Simulation summary

GGA-PBEsol gives SmTeF in P4/nmm a magnetic moment of 1.76 μ_B/atom.